First-principles data

TaCo2Ni [P4/mmm], neutral Ni-on-Ta antisite, 32-atom cell by BEEF-vdW -> density of states within about 0.4 eV of the Fermi energy 0.803 states/eV per atom, spin polarization around the Fermi energy -55.93 %, total spin moment m_s of the cell 10.85 μB, maximum spin magnetic moment on a single atom 0.830 μB